Computed values

Ta on Al's site in α-Al2O3 (R-3c) (charge -1, spin 3/2, about C3 symmetry, nucleus: Al with 6 O at 1.79 to 2.01 Å, 3.24 Å from the atom with the most spin, mean of 3 alike) was studied in DFT-HSE06 (remark: the isotropic part lacks core polarization), where its isotropic ²⁷Al hyperfine coupling a equals 4.65 MHz and its axial ²⁷Al hyperfine coupling b (A∥ = a + 2b) equals 0.46 MHz. Within DD-PBE0 on HSE06 geometries, a N<sub>i</sub>-N<sub>i</sub> pair in aluminum nitride (charge +1, spin 1/2, about C1 symmetry, nucleus: Al with 5 N at 1.78 to 2.28 Å, 2.28 Å from the atom with the most spin) (remark: the isotropic part lacks core polarization) is found to have an isotropic ²⁷Al hyperfine coupling a of 20.6 MHz and an axial ²⁷Al hyperfine coupling b (A∥ = a + 2b) of 1.95 MHz.